First-principles data

We ran DD-r²SCAN on a nitrogen–vacancy defect pair (NO–VGa) in β-Ga$_{2}$O$_{3}$ [C2/m] (on the Ga site with 4 O neighbours at a mean 1.84 Å and the O site with 3 Ga neighbours at a mean 1.87 Å, net spin 0 μB at charge -2 and 1 μB at charge -3) (remark: one charge is never the lowest (negative U); a lower electronic state was found; the pair isn't bound at some charges; such values missed their lab check) and found that its lattice relaxation energy in charge state -2, starting from the relaxed structure of charge state -3 is 2.25 eV.
When beryllium incorporated on the aluminum sublattice (BeAl) in alpha-Al$_{2}$O$_{3}$ (net spin 1 μB at charge 0 and 0 μB at charge -1) is calculated with hybrid DFT (HSE06) (remark: such energies were too low in their lab check), the vertical transition energy for radiative electron capture, initial charge state 0 is 5.42 eV and the vertical absorption energy for exciting a valence band electron to the defect at charge 0 is 2.70 eV.
When the reaction of RuCl2(CO)3 with N2H4 to form Ru(NH2NH)Cl(CO)3 and HCl in the gas phase is calculated with transition-state theory with Eckart tunneling on r²SCAN-D4//ωB97X-D3(BJ) (remark: the same calculation in ωB97M-V missed its lab check on rates; overstated, as the saddle lies below the reactants; the pair may be trapped as a complex), the base-10 logarithm of the limiting high-pressure rate constant k$_{∞}$ in cm³ molecule⁻¹ s⁻¹ at 100 °C is -9.7, the base-10 logarithm of the limiting high-pressure rate constant k$_{∞}$ in cm³ molecule⁻¹ s⁻¹ at 200 °C is -10.6, the base-10 logarithm of the limiting high-pressure rate constant k$_{∞}$ in cm³ molecule⁻¹ s⁻¹ at 300 °C is -11.3 and the base-10 logarithm of the limiting high-pressure rate constant k$_{∞}$ in cm³ molecule⁻¹ s⁻¹ at 400 °C is -11.7.
We ran BEEF-vdW on rescaled rev-vdW-DF2 geometries on N migration toward the Al/Ru-terminated (110) face of RuAl from just beneath it (the most weakly bound atom of an adsorbed layer of 5.3 N atoms/nm² (4 per cell), with the others left on the surface, from its most stable site up to 2.15 Å deep to that on the surface) (remark: not checked against measurements) and found that its overall activation barrier E$_{a}$ (not ZPE-corrected) is 0.37 eV.
We ran DD-PBE0 on HSE06 geometries on Au on Si's site next to interstitial Na in diamond cubic Si [Fd-3m] (charge -1, spin 1/2, about C1 symmetry, nucleus: Na with 9 Si at 2.52 to 2.78 Å and 1 Au at 2.57 Å, part of the defect, 2.77 Å from the atom with the most spin) and found that its ²³Na NQCC is -3.12 MHz and its Voronoi atomic spin population ρ is 0.014 electrons.
We ran rev-vdW-DF2 on CHOH adsorbed on a (321) molybdenum surface already carrying 1.8 acetylacetonate groups per square nanometer (1.67 nm² cell, acac: acetylacetonate) (remark: the layer has a lower arrangement that the search missed) and found that its shortest C–Mo bond length between adsorbate and surface is 2.10 angstrom, its shortest O–Mo bond length between adsorbate and surface is 2.30 angstrom, its length of the C–H bond in the adsorbed state is 1.10 angstrom, its length of the C–O bond in the adsorbed state is 1.46 angstrom and its length of the O–H bond in the adsorbed state is 0.99 angstrom.
When bismuth impurity atoms dissolved in MoP [P$\bar{6}$m2] (rich limits set by the pure elements or spontaneous vacancies, ignoring other compounds) is calculated with optB86b-vdW on r²SCAN geometries (remark: the same calculation in r2SCAN missed its lab check), the equilibrium E$_{a}$ for P-vacancy-assisted diffusion from the ground-state site, Mo-rich is 4.11 eV and the equilibrium activation energy for diffusion by the P vacancy mechanism, relative to its most stable site (P-rich limit) is 5.58 eV.
We ran DFT (LDA) on a parallel bilayer of CdCl2 in AbC BcA stacking (sites lettered from the bottom, anions in capitals) (remark: not checked against measurements) and found that its relative stacking energy (AbC AbC taken as zero) is -1.38 meV per unit cell, its perpendicular distance between facing atomic planes of neighbouring layers is 2.853 angstrom, its rigid-layer shear mode frequency is 16.6 cm⁻¹ and its rigid-layer compressional mode frequency is 32.7 cm⁻¹.
When a calcium–nitrogen defect pair (CaHf–NO) in monoclinic HfO$_{2}$ [P2$_{1}$/c] (charge -2, spin 1/2, on the O site with 4 Hf at a mean 2.20 Å, about C1 symmetry, nucleus: O with 3 Hf at 2.04 to 2.17 Å, 2.77 Å from the atom with the most spin) is calculated with PBEsol on HSE06 geometries, the isotropic ¹⁷O HFCC is -7.29 MHz, the anisotropic ¹⁷O hyperfine coupling constant b (A∥ = a + 2b) is -7.10 MHz, the C$_{Q}$(¹⁷O) is -0.55 MHz and the Voronoi atomic spin population ρ is 0.045 electrons.
When scandium diffusing by the vacancy mechanism in Nb$_{4}$N$_{3}$ [I4/mmm] (on Nb's site, paired with a vacancy of Nb) is calculated with DFT (r2SCAN), the net Bader charge of the Sc atom in the transition state is 1.64 e, the Sc magnetic moment at the saddle point is 0 Bohr magnetons, the relaxation volume ΔV$_{rel}$ at the transition state is 4.6 Å³ and the d$_{min}$(Sc-N) at the TS is 1.95 angstrom.
We ran ωB97M-V/SMD//B3LYP-D4 on the aqueous cleavage of the Si-O bond of SiF3-OHf(OH)3 (a cluster model of a silicate of Hf) by water (3 further explicit waters, in pure water, associative path) (remark: this method missed its lab check; includes the metal's uptake of water; the metal may hold too few waters; forms with a further bridge, which can be much lower, were left out) and found that its Gibbs energy ΔG at 25 °C of the third intermediate (an adduct) referenced to infinitely separated reactants is -35.8 kJ/mol, its ΔG for forming the fourth intermediate, an adduct, from the isolated reactants at 25 °C is -25.5 kJ/mol, its relative free energy ΔG of the Si–O bond-breaking transition state TS5 at 25 °C (separated reactants taken as zero) is -12.1 kJ/mol and its Gibbs free energy change from the separated reactants to the product complex at 25 °C is -49.9 kJ/mol.
When an O atom (bonded to 1 In and 2 Ga; 2.90 Å from the defect) (the higher in shift of 2 such) at an O vacancy holding two H (charge 0; as two H on metals; the missing O was bonded to 2 In and 1 Ga; nearest metals Ga at 1.9 Å, Ga at 2.7 Å, In at 2.9 Å, Ga at 3.2 Å and In at 3.3 Å) in indium gallium oxide (amorphous, 1 In per 2 Ga) is calculated with DFT (r2SCAN) (remark: not checked against measurements; a learned potential made the glass; with the core hole its sign may differ), the ΔE$_{B}$(O 1s, initial state) with respect to the pristine-film O average is 0.23 eV and the ΔE$_{B}$(O 1s, initial state) with respect to the same site in the defect-free cell is -0.10 eV.